Calculated properties

[GGA-PBEsol] orthorhombic HZnOF (Pnma) (remark: without LO-TO splitting): highest Γ-point phonon frequency = 3420 cm⁻¹
[PBEsol0] orthorhombic Zr₂TiSiO₈ (Imm2), cell parameters taken from Zr₂TiGeO₈: theoretical lowest direct bandgap = 4.625 eV
[PET-OMAD-S (machine-learned potential)] monoclinic yttrium orthoaluminate (YAlO₃) (P2₁/m): compression modulus = 139 GPa; vs observed: YAlO3 (Pnma): bulk modulus 192 GPa
[HSE] tetragonal Hf₂Ir (P4/mmm) (remark: doubtful: it includes the strain energy of another functional's geometry): E_f = -0.66 eV per atom
[HSE] trigonal GaB₂As₂Sb (P3m1) (remark: doubtful): conduction-band effective mass = 0.19 mₑ
[r²SCAN] SnGe4Si (Imm2), at 3 GPa: mean atomic volume = 23.3 Å3/atom
[mBEEF] Pt2GeSi (Cm): E_f = -0.53 eV per atom
[GGA-PBEsol] orthorhombic Be₂SnZn₂Se₅ (Imm2) (remark: without LO-TO splitting): highest Γ-point phonon frequency = 538 cm⁻¹
[r²SCAN+D3(BJ)] hexagonal VSTe (P6̄m2): E_f = -0.68 eV per atom
[r²SCAN] triclinic VTaGe₄ (P1̄): density of states N(E) averaged over approximately E_F ± 0.4 eV = 0.360 states/eV per atom
[r²SCAN+rVV10] rhombohedral Na₃MnH₆ (R3̄), -1.2% isotropic strain within the (112̄0) plane: mean atomic volume = 10.3 Å3/atom
[r²SCAN+SOC] monoclinic CsAgAsCl₆ (C2), +0.5% uniaxial strain parallel to [001]: mean atomic volume = 33.9 Å3/atom
[r²SCAN] tetragonal PdNiGe (P4/nmm), +1.5% isotropic strain within the (110) plane: length of lattice vector a = 3.615 Å, length of lattice vector c = 6.307 Å, calculated density = 9.584 g/cm³, average nearest-neighbor distance ⟨d_NN⟩ = 2.412 Å, shortest bond length from Pd to its first coordination sphere = 2.490 Å, d_max from Pd to its first coordination shell = 3.125 Å; vs observed: unstrained PdNiGe (PbFCl type, P4/nmm): a = 3.595, c = 6.272 Å (X-ray diffraction), density 9.74 g/cm³ (X-ray density, X-ray diffraction)
[GGA-PBEsol] tetragonal LaAu₅Zn (I4̄m2): E_f = -0.50 eV per atom
[CHGNet 0.3.0 (machine-learned potential)] tetragonal zinc oxide (ZnO) (P4₂/mmc): lowest zone-centre optic mode frequency (negative when imaginary) = 116.1 cm⁻¹
[HSE] YZn2GaAl (Imm2): density of states N(E) averaged over approximately E_F ± 0.2 eV = 0.171 states/eV per atom
[r²SCAN] orthorhombic Ba₅P₄ (Cmce), -1.5% isotropic strain within the (001) plane: d_max from Ba to its first coordination shell = 3.997 Å, strain component in the direction normal to (001) = 0.890 %
[DFT-LDA] rhombohedral InAl₃As₂Sb₂ (R3m), +3% isotropic strain within the (0001) plane: mean atomic volume = 27.8 Å3/atom
[r²SCAN] tetragonal In₃Al₂As₅ (I4̄m2), cell parameters taken from In₃Al₂P₅: average nearest-neighbor distance ⟨d_NN⟩ = 2.466 Å, ⟨d_NN⟩ (As site, 4-fold coordination) = 2.484 Å
[rVV10] trigonal AuGaTe₂ (P3m1): E_f = -0.03 eV per atom
[r²SCAN] rhombohedral Pd₃Co₂CuIn₆ (R3̄): mean atomic volume = 18.9 Å3/atom
[HSE] tetragonal ScInBiO₂ (I4mm), +2.4% biaxial strain parallel to (001), zero out-of-plane strain: density of states N(E) averaged over approximately E_F ± 0.2 eV = 0.173 states/eV per atom, energy relative to the unstrained structure = 13.29 meV/atom, mean in-plane normal stress in the tension-positive convention = 4.527 GPa
[HSEsol] tetragonal Fe₃CoSn₈ (P422) (remark: doubtful: the cell isn't fully relaxed): mean atomic volume = 19.3 Å3/atom
[GGA-PBEsol] K2GeH6 (Fm-3m): mean atomic volume = 12.9 Å3/atom
[rev-vdW-DF2] PtAsO2F6 (Cmmm): theoretical band gap E_g = 0.00 eV
[r²SCAN] Mg4Te3Se (Amm2): mean atomic volume = 33.1 Å3/atom
[GGA-PBEsol] tetragonal Ca₂PtSe (P4/mmm): compression modulus = 55 GPa
[DFT-LDA] tetragonal Hf₃ZrO₈ (P4̄m2), -2.25% isotropic strain within the (100) plane: energy relative to the unstrained structure = 12.82 meV/atom, mean in-plane normal stress in the tension-positive convention = -8.763 GPa
[DFT-LDA] trigonal Al₂BAs₃ (P3m1), +0.5% uniaxial strain parallel to [0001]: theoretical lowest direct bandgap = 0.495 eV
[TM] rhombohedral nickel subsulfide (Ni₃S₂) (R32): density of states N(E) averaged over approximately E_F ± 0.2 eV = 0.402 states/eV per atom
[HISS] orthorhombic InBiO₄ (Cmmm), +1.5% isotropic strain within the (001) plane: theoretical lowest direct bandgap = 2.068 eV, energy relative to the unstrained structure = 4.867 meV/atom, mean in-plane normal stress in the tension-positive convention = 3.960 GPa
[GGA-PBEsol] hexagonal ZrNi₂Zn₃ (P6/mmm): E_f = -0.36 eV per atom